Simulation summary

Q: What does DD-r2SCAN give for substitutional nitrogen on the oxygen site in m-hafnium oxide (3-fold Hf-coordinated O site, mean distance 2.08 Å, total magnetic moment 1 μB for q = +2 and 0 μB for q = +1, metastable configuration for q = +2) (remark: one charge is never the lowest (negative U))?
A: The mass-weighted atomic displacement between the relaxed +2 and +1 charge states is 2.70 amu^½ Å and the largest single-atom relaxation between charge states +2 and +1 is 0.17 angstrom.